r²SCAN predicts that GdCu2Sn2 (P4/nmm) has a net magnetization of 0.00 Bohr magnetons per atom.

r²SCAN gives NiIrPt (P4mm, no. 99) a mean Bader basin volume V_Bader of Ni of 9.8 Å^3, a mean Bader basin volume V_Bader of Ir of 14.5 Å^3 and a mean Bader basin volume V_Bader of Pt of 16.1 Å^3.

r2SCAN+rVV10 gives Cs2Rb2BeAs2 (R-3m, no. 166) an atomic volume of 40.0 Å³ per atom.

r²SCAN predicts that LiP5 (Pna21, no. 33) has a pressure coefficient of the band gap dE_g/dP of -72.7 meV/GPa, a calculated change in band gap per unit volumetric strain of 2.69 eV, a calculated volume deformation potential of the minimum direct band gap of 2.68 eV and a bulk modulus of elasticity of 37.1 GPa.

r2SCAN+rVV10 predicts that Cs2CeSe2I2 (I4/mmm, no. 139) has an electron DOS mass mde of 39 m₀, an effective DOS Nc (T = 300 K) of 6e+21 cm⁻³, an energy offset of the second conduction band from the first of 0.00 eV, a hole effective mass mh* of 0.57 m₀, a hole DOS mass mdh of 1.4 m₀ and a Nv at 300 K of 4.1e+19 cm⁻³.

r2SCAN shifted to the HSE06 gap predicts that BaCaV2O7 (Pnma) has a refractive index in the long-wavelength limit of 1.93, a high-frequency dielectric constant ε∞ of 3.73, a 589 nm refractive index of 1.98, a birefringence in the long-wavelength limit of 0.013, a birefringence Δn at 589 nm of 0.013 and an Abbe's number of 29.

r2SCAN+rVV10 gives KNaCdSnS4 (I-4) a stiffness coefficient c16 of 0.4 GPa.

r²SCAN predicts that Pd3Au2Zn2 (C2/m) has an atomic volume of 15.3 Å³ per atom.

r²SCAN predicts that PdVS2 (R3m) has a reflectance trough wavelength of 510 nm and a reflectance at the local minimum of the reflection spectrum of 41 %.

r²SCAN predicts that DyPtIn (P-62m) has a bulk modulus B0 of 112 GPa.

r2SCAN+rVV10 shifted to the HSE06 gap predicts that PbSnTe2 (R3m) has a calculated energy difference ΔE (absorption onset minus band gap) of 0.72 eV, an energy at which direct absorption first reaches 10 per micrometre of 1.34 eV, a direct absorption coefficient at 589 nm of 80 per μm and an ideal solar cell efficiency η (thickness L = 0.5 μm, direct absorption) of 8.6 %.

r²SCAN gives Cu5In (Cmmm) a lightness in the CIE L*a*b* color space of 84, a CIELAB a* of 13, a yellowness (b*) of 16 and a colour coordinate C* (CIELAB) of 21.

r²SCAN gives Mn2SiB2 (Cmmm) an electric field gradient Vzz at Mn of 2.96 ×10²¹ V/m², a quadrupole asymmetry parameter for manganese of 0.30, a Mn quadrupolar coupling magnitude of 23.6 MHz, a maximum manganese nuclear quadrupole resonance (NQR) frequency of 6.97 MHz, an electric field gradient Vzz at Si of -1.65 ×10²¹ V/m² and a quadrupole asymmetry parameter for silicon of 0.21.

r2SCAN+rVV10 predicts that K8AuI3Br4 (R-3m, no. 166) has a convex hull distance ΔE_hull of 25 meV atom⁻¹, a crystal binding energy relative to isolated atoms of 2.98 eV per atom, a density of 3.30 g/cm^3 and a formation energy per atom including spin-orbit coupling of -1.618 eV per atom.

r²SCAN predicts that Mg3VN3 (Cmcm, no. 63) has a r2SCAN Eg w/o SOC of 0.76 eV.

r2SCAN+rVV10 gives RaSr3Cl8 (I4/mmm, no. 139) a n(Cl 3p) per atom summed over filled states of 5.8 and a Cl 3p-band center vs. VBM (occupied states) of -1.16 eV.